Simulation summary

Compound & Symmetry & Theory & Result \\
\hline
C2H30MgO18S2 & R-3 & r²SCAN with spin–orbit coupling & spin-orbit-induced spin splitting in the valence band 0.00 meV; linear-in-k valence-band spin-splitting parameter 0.00 eV Å; energy separation of the spin-split conduction bands 0.00 meV; linear spin-splitting coefficient of the conduction band 0.00 eV Å \\
beta-K3AlF6 & - & r²SCAN with spin–orbit coupling & spin-orbit-induced spin splitting in the valence band 0.00 meV; linear-in-k valence-band spin-splitting parameter 0.00 eV Å; energy separation of the spin-split conduction bands 0.00 meV; linear spin-splitting coefficient of the conduction band 0.00 eV Å \\
CdRh2S4 & Fd-3m & r²SCAN with spin–orbit coupling & spin-orbit-induced spin splitting in the valence band 0.00 meV; linear-in-k valence-band spin-splitting parameter 0.00 eV Å; energy separation of the spin-split conduction bands 0.00 meV; linear spin-splitting coefficient of the conduction band 0.00 eV Å \\
Tl2InGaI4 & P2/m & r²SCAN with spin–orbit coupling & spin-orbit-induced spin splitting in the valence band 0.00 meV; linear-in-k valence-band spin-splitting parameter 0.00 eV Å; energy separation of the spin-split conduction bands 0.00 meV; linear spin-splitting coefficient of the conduction band 0.00 eV Å \\
C12H12N2O6 & P-1 & r²SCAN with spin–orbit coupling & spin-orbit-induced spin splitting in the valence band 0.00 meV; linear-in-k valence-band spin-splitting parameter 0.00 eV Å; energy separation of the spin-split conduction bands 0.00 meV; linear spin-splitting coefficient of the conduction band 0.00 eV Å \\
AgAlBr4 & P-42c & r²SCAN with spin–orbit coupling & spin-orbit-induced spin splitting in the valence band 0.00 meV; energy separation of the spin-split conduction bands 0.00 meV \\
C10H22Br2N2 & C2/c & r²SCAN with spin–orbit coupling & spin-orbit-induced spin splitting in the valence band 0.00 meV; linear-in-k valence-band spin-splitting parameter 0.00 eV Å; energy separation of the spin-split conduction bands 0.00 meV; linear spin-splitting coefficient of the conduction band 0.00 eV Å \\
CuRhS2 & P21/m & r²SCAN with spin–orbit coupling & spin-orbit-induced spin splitting in the valence band 0.00 meV; linear-in-k valence-band spin-splitting parameter 0.00 eV Å; energy separation of the spin-split conduction bands 0.00 meV; linear spin-splitting coefficient of the conduction band 0.00 eV Å \\